DFT results

CuGa2AsSe2 in Cmc21, (010) surface, 6.8 Å film
functional: PBEsol+D3
EA: 4.1 eV

Mg2TaN3 in C2/c, (110) surface, 5.0 Å film
functional: r2SCAN+SOC
EA: 2.3 eV

ScCuOS in R-3m, rhombohedral, (11-20) face, 3.6 Å thick film
functional: HISS
EA: 3.0 eV

ordered AlP0.6As0.4 in C2, monoclinic, (1 0 0) face, 17.6 Å thick film
functional: r2SCAN
EA: 4.6 eV